## Zn$_3$V in Pm$\bar{3}$m, No. 221, ε$_{biax}$ = -4.5% in the (001) plane, all other strains zero
PBE results
remark: without LO-TO splitting
top optical phonon: 311 cm-1

## Ge$_3$Si$_3$N$_8$ in Imm2, No. 44
PBE results
computed band gap: 2.1 eV

## Cu$_2$PI in P3m1, No. 156
PBE+D3(BJ) results
volume: 21 Å³/atom

## Mo$_2$WNb in Fm$\bar{3}$m, No. 225
PBEsol results
density of states within about 0.2 eV of the Fermi level: 0.477 states/eV per atom
mean Fermi velocity: 7.306 10⁵ m/s
shear modulus (Hill average): 121.0 GPa
Young's modulus (Hill average): 315.7 GPa
elastic constant C11: 481.2 GPa
elastic constant C12: 163.8 GPa

## TiRbCsF$_6$ in P3m1, No. 156
PBE0 results
computed smallest direct gap: 7.925 eV

## SrHfTe6, sheet, +1% biaxial strain in its plane
revPBE results
remark: doubtful
work function: 5.0 eV

## germanium(IV) nitride (Ge$_3$N$_4$) in P31c, No. 159, (0001) biaxial strain, ε = -0.8%
PET-OMAD-S (machine-learned potential) results
volume: 12 Å³/atom

## AgLiTa2S6 in Cmmm, at 4.5 GPa
r2SCAN results
volume: 19 Å³/atom